Simulation summary

1. Ge₄La₃Ni₄ (space group Immm): DFT-r2SCAN E_f -0.7 eV/atom
2. AuSeSn₄Te₂ (space group P2/m): r²SCAN+rVV10 occupation n_5s per Te atom 1.8, band center ε_5s − EF of occupied Te states -11.66 eV, occupation n_5p per Te atom 4.2, band center ε_5p − EF of occupied Te states -3.24 eV, occupation n_4p per Se atom 4.4, band center ε_4p − EF of occupied Se states -3.85 eV
3. Fe₃IrRh (space group Cmcm): DFT-r2SCAN volume per atom 13 Å³ per atom
4. RbCuFeBr5 (space group P1): r²SCAN+U+rVV10 magnetization M 0.0 μB/atom
5. AgCeSe₃Sr (space group Cmcm): r²SCAN+rVV10 silver electric field gradient (Vzz) 2.89 ×10²¹ V/m², quadrupole asymmetry parameter for silver 0.50, strontium electric field gradient (Vzz) -2.90 ×10²¹ V/m², quadrupole asymmetry parameter for strontium 0.36, absolute value of eQV_zz/h at the strontium nucleus 21.4 MHz, highest ν_NQR(Sr) 3.53 MHz
6. CaRh6Ge4 (space group P-6m2): DFT-r2SCAN resistivity–mean free path product along the worst axis 23.3 ×10⁻¹⁶ Ω m²
7. HfPt₅ (space group Cmmm): DFT-r2SCAN absorption cross section per unit volume of a small sphere in water from 400 to 700 nm 12 μm²/μm³, absorption cross section per unit volume of a small sphere in water from 700 to 1350 nm 5.2 μm²/μm³
8. TiMo (space group Pmmn): DFT-r2SCAN spectral reflectance R(λ) at 450 nm 56 %, spectral reflectance R(λ) at 550 nm 59 %, spectral reflectance R(λ) at 633 nm 60 %, spectral reflectance R(λ) at 650 nm 62 %
9. VMoCr14 (space group Cmmm): DFT-r2SCAN E_f 0.0 eV/atom
10. C12H28Cs2MgN12O22 (space group P-1): DFT-HSE06 theoretical energy band gap 6.1 eV
11. LaO₁₂Sr₃Ta₃ (space group R3m): DFT-r2SCAN band-gap shift per unit pressure 10.1 meV/GPa, theoretical V(dE_g/dV) -1.48 eV, theoretical volume deformation potential of the minimum direct band gap -1.48 eV, bulk modulus B 146 GPa
12. Bi₃S₆Sm (space group P2₁/m): r²SCAN+rVV10 nearest-neighbour bond length d(Bi–S) 2.64 Å, nearest-neighbour bond length d(Sm–S) 2.86 Å